First-principles data

Within DFT-HSE06, the (001) surface of Mg3MoN3 (space group Cmcm) (4.4 Å film) is found to have an E$_{vac}$ − E$_{VBM}$ of 3.15 eV.

a (11$\bar{2}$0)-oriented rhombohedral BeZn$_{4}$S$_{3}$Te$_{2}$ surface (space group R3m) (thickness t = 3.9 Å) was studied in DFT-PBEsol, where its E$_{vac}$ − E$_{VBM}$ equals 5.84 eV.

The (1 0 1) face of tetragonal yttrium titanium oxysulfide (Y$_{2}$Ti$_{2}$O$_{5}$S$_{2}$) (space group I4/mmm) (thickness t = 3.7 Å) was studied in DFT-HSE06, where its E$_{vac}$ − E$_{VBM}$ equals 6.48 eV.

Within DFT-HSE06, a neutral Pd vacancy in a sheet of PdSeO3 (40-atom cell) is found to have an E$_{vac}$ − E$_{VBM}$ of 6.46 eV.

Within DFT-HSE06, a (1 1 0)-oriented tetragonal LiTlSe$_{2}$ surface (space group I$\bar{4}$2d) (thickness t = 4.2 Å) is found to have an E$_{vac}$ − E$_{VBM}$ of 6.35 eV.

Within PBEsol+D3(BJ), a (11$\bar{2}$0)-oriented rhombohedral MgHg$_{3}$Te$_{4}$ surface (space group R3m) (thickness t = 6.9 Å) is found to have an E$_{vac}$ − E$_{VBM}$ of 5.03 eV.

The (110) surface of Sc4OsCl4 (space group C2/c) (15.9 Å film) was studied in OFR2, where its E$_{vac}$ − E$_{VBM}$ equals 3.39 eV.

The (110) surface of Zn3S2Se (space group Cmc21) (11.3 Å film) was studied in HSE12s, where its E$_{vac}$ − E$_{VBM}$ equals 6.79 eV.